Computed values

formula & symmetry & method & static dielectric constant ε$_0$ \\
\hline
Li$_3$PO$_4$ & I-42m, tetragonal & GAM & 5.9 \\